Computed values

PBE gives Pb3(PO4)2 (C2/m) a total magnetic moment per atom of 0.00 μB per atom.

PBE predicts that Cr5Si3B (P63/mcm) has a total magnetic moment per atom of 0.35 μB per atom.

r²SCAN+U predicts that RbMnCl4 (Cm) has a total magnetic moment per atom of 0.67 μB per atom.

r²SCAN+rVV10 gives Ni2SbTe3 (P21) a total magnetic moment per atom of 0.00 μB per atom.

PBE predicts that V3MoSiB4 (Pmmn) has a total magnetic moment per atom of 0.00 μB per atom.

r²SCAN+rVV10 predicts that ThPtSn (F-43m) has a total magnetic moment per atom of 0.00 μB per atom.

r²SCAN gives ReOs6 (Pnma) a total magnetic moment per atom of 0.00 μB per atom.

r²SCAN+rVV10 gives RaIBr (F-43m) a total magnetic moment per atom of 0.00 μB per atom.

HSE06 gives Dion–Jacobson CsBa2Nb3O10 a total magnetic moment per atom of 0.00 μB per atom.

r²SCAN predicts that CoAu2Ga6 (I4/mmm) has a total magnetic moment per atom of 0.00 μB per atom.

r²SCAN+rVV10 predicts that Cd2MnBr6 (P-31m) has a total magnetic moment per atom of 0.00 μB per atom.

r²SCAN+U predicts that Na2CuFeO4 (I-4) has a total magnetic moment per atom of 0.00 μB per atom.

HSE06 predicts that KVWCl6 (P1) has a total magnetic moment per atom of 0.00 μB per atom.

r²SCAN predicts that AgAuCd2 (Fm-3m) has a total magnetic moment per atom of 0.00 μB per atom.

r²SCAN+rVV10 predicts that MoCl3 (P63/mcm) has a total magnetic moment per atom of 0.75 μB per atom.

r²SCAN+rVV10 gives Ba(IO3)2 (P-3) a total magnetic moment per atom of 0.00 μB per atom.

r²SCAN gives Na5Fe2OsO8 (P-1) a total magnetic moment per atom of 0.44 μB per atom.

r²SCAN predicts that NaLiY2O4 (Pmma) has a total magnetic moment per atom of 0.00 μB per atom.

r²SCAN predicts that NbMoB2 (Amm2) has a total magnetic moment per atom of 0.00 μB per atom.

r²SCAN gives Li5Pt2H12 (C2) a total magnetic moment per atom of 0.00 μB per atom.

r²SCAN+U gives Pb3FeAs8O24 (P2/m) (remark: the magnetic order is undecided) a total magnetic moment per atom of 0.11 μB per atom.

r²SCAN gives Li2PbO2 (Imm2) a total magnetic moment per atom of 0.00 μB per atom.

r²SCAN predicts that Eu2TiWO6 (Fm-3m) (remark: the magnetic order is undecided) has a total magnetic moment per atom of 1.37 μB per atom.

r²SCAN+rVV10 gives Rb2YBiS4 (P2/c) a total magnetic moment per atom of 0.00 μB per atom.